Calculated properties

ordered AgIn0.5Ga0.5SeTe [C2], (100) face, 12.5-Å-thick slab
functional: PET-MAD-S 1.6 (machine-learned potential)
specific surface energy: 0.54 J m-2

AuI (gold monoiodide) [C2/m], two-dimensional (2D) nanosheet, 1L
functional: rVV10
E_vac − E_CBM: 3.30 eV

AlCMo2 [R3m]
functional: HSE06
calculated band gap: 0.00 eV

Fe3Mn13 [Amm2]
functional: PBEsol
remark: doubtful
spin polarization ratio near the Fermi energy: -9.07 %
largest atomic spin magnetic moment: 1.403 Bohr magnetons

Au4Pd2Ti [C2/m], Sc_Ti center, site fraction 1/4
functional: r2SCAN
lattice constant a: 9.185 Å
unit cell dimension b: 3.943 Å
length of lattice vector c: 6.429 Å
average bond length at the dopant site (12 nearest neighbors): 2.857 Å
ΔV/V (per-atom volumes): 0.848 %

AsTeU [P4/nmm], (100) face, 6.1-Å-thick slab
functional: r2SCAN
remark: doubtful: the cell isn't fully relaxed
specific surface energy: 1.00 J m-2

CrF4Sr [I4/mcm]
functional: PBEsol+DMFT
highest long-lived on-site d-electron moment in the paramagnetic (PM) phase: 3.925 Bohr magnetons
largest instantaneous d-electron local moment: 3.953 Bohr magnetons

CuGaNiRh [F-43m]
functional: r2SCAN
cell volume per atom: 12.3 Å3/atom

trigonal GST147, Se_Ge center, site fraction 1/4
functional: r2SCAN+rVV10
calculated energy gap between occupied and unoccupied states: 0.000 eV

SrTe3 [P-421m]
functional: PBEsol
bulk modulus: 36 GPa

Al5As8BGa2 [Fmm2], neutral v_Ga center, 32-atom cell, chemical potentials of the pure elements
functional: BEEF-vdW
remark: doubtful: it includes the strain energy of another functional's geometry
formation energy E_f: 2.86 eV

Al2Co3Hf [P-3m1], neutral Hf_Al center (next to 3 Al, 8 Co and 3 Hf), 36-atom simulation cell
functional: r2SCAN+rVV10
density of electronic states g(E) within roughly 0.4 eV on either side of the Fermi level: 0.402 states/eV per atom
spin polarization ratio near the Fermi energy: 46.92 %
total spin magnetic moment of the cell: 7.299 Bohr magnetons
largest atomic spin magnetic moment: 0.906 Bohr magnetons

NiSiO3 (nickel metasilicate) [C2/c], (001) face, 9.7-Å-thick slab
functional: r2SCAN+rVV10
remark: doubtful: the cells may differ in a second way, such as a distortion that only some of them made, so their differences needn't come from the stated change
specific surface energy: 1.45 J m-2

ordered GaAs0.375Sb0.625 [Amm2], Te_Sb center (site 3 of 4), site fraction 1/10
functional: r2SCAN+D3(BJ)
remark: doubtful
energy of substitution: 0.34 eV

NiAs-type IrSn [P63/mmc], Co substituting for Sn, 8.33% Co
functional: r2SCAN
lattice constant a: 3.961 Å
length of lattice vector c: 5.621 Å
average bond length at the dopant site (6 nearest neighbors): 2.562 Å
ΔV/V (per-atom volumes): -1.629 %

GeNi3 [I4/mmm], (100) face, 5.4-Å-thick slab
functional: LDA
remark: doubtful: it includes the strain energy of another functional's geometry
specific surface energy: 2.37 J m-2